DFT results

1. MgHf3Pd4 (P4/mmm), neutral Hf-on-Pd antisite, 32-atom cell, from the pure elements: DFT (r2SCAN) E_f 2.35 eV